{"formula": "La2Co17", "sg": "R-3m", "xc": "DFT-PBEsol", "polycrystalline transverse sound velocity [km s⁻¹]": 2.861, "elastic-constant Debye temperature TD [K]": 409.9}
{"formula": "RaO", "sg": "P63mc", "xc": "HSEsol", "polycrystalline transverse sound velocity [km s⁻¹]": 0.857, "elastic-constant Debye temperature TD [K]": 95.91}
{"formula": "Ag2HgSnS2Se2", "sg": "Amm2", "xc": "PET-OMat-S (machine-learned potential)", "polycrystalline transverse sound velocity [km s⁻¹]": 1.588, "elastic-constant Debye temperature TD [K]": 177.0}
{"formula": "Li2Ga2SiS6", "sg": "Cc", "xc": "DFT-PBEsol", "polycrystalline transverse sound velocity [km s⁻¹]": 2.697, "elastic-constant Debye temperature TD [K]": 327.2}
{"formula": "RuAu7", "sg": "I4/mmm", "xc": "DFT-PBEsol", "polycrystalline transverse sound velocity [km s⁻¹]": 0.977, "elastic-constant Debye temperature TD [K]": 130.0}
{"formula": "ordered Hf0.5Ti0.5O2", "sg": "Pm", "xc": "DFT-r2SCAN", "polycrystalline transverse sound velocity [km s⁻¹]": 3.430, "elastic-constant Debye temperature TD [K]": 526.0}
{"formula": "Ba2Fe2OSe2H2", "sg": "I4/mmm", "xc": "DFT-PBEsol", "polycrystalline transverse sound velocity [km s⁻¹]": 2.354, "elastic-constant Debye temperature TD [K]": 297.7}
{"formula": "Al2PoTe2", "sg": "Imm2", "xc": "DFT-r2SCAN", "polycrystalline transverse sound velocity [km s⁻¹]": 1.747, "elastic-constant Debye temperature TD [K]": 178.9}
{"formula": "ordered PbS0.25Se0.5Te0.25", "sg": "Imma", "case": "Imma-type order, 62% pairs of dissimilar atoms", "xc": "DFT-PBEsol", "polycrystalline transverse sound velocity [km s⁻¹]": 1.876, "elastic-constant Debye temperature TD [K]": 201.9}
{"formula": "PdNi3", "sg": "I4/mmm", "xc": "DFT-PBEsol", "polycrystalline transverse sound velocity [km s⁻¹]": 3.051, "elastic-constant Debye temperature TD [K]": 449.7}
{"formula": "Lu3NbO7", "sg": "Pnma", "xc": "DFT-PBEsol", "polycrystalline transverse sound velocity [km s⁻¹]": 3.016, "elastic-constant Debye temperature TD [K]": 430.4}
{"formula": "PuIr3B2", "sg": "P6/mmm", "xc": "DFT-PBEsol", "polycrystalline transverse sound velocity [km s⁻¹]": 2.782, "elastic-constant Debye temperature TD [K]": 390.9}
{"formula": "Ru4PtNi", "sg": "Cm", "case": "Cm-type order, 50% pairs of dissimilar atoms", "xc": "MACE-MPA-0 (machine-learned potential)", "polycrystalline transverse sound velocity [km s⁻¹]": 3.304, "elastic-constant Debye temperature TD [K]": 459.3}
{"formula": "ScZr2NbC4", "sg": "Imma", "xc": "PET-OMAD-S (machine-learned potential)", "polycrystalline transverse sound velocity [km s⁻¹]": 4.884, "elastic-constant Debye temperature TD [K]": 700.9}
{"formula": "Hf4TeS", "sg": "Amm2", "xc": "PET-OMAD-S (machine-learned potential)", "polycrystalline transverse sound velocity [km s⁻¹]": 2.421, "elastic-constant Debye temperature TD [K]": 290.4}
{"formula": "MgAg2SnTe3Se", "sg": "Amm2", "case": "Cm-type order, 42% pairs of dissimilar atoms", "xc": "PET-OMat-S (machine-learned potential)", "polycrystalline transverse sound velocity [km s⁻¹]": 1.508, "elastic-constant Debye temperature TD [K]": 157.8}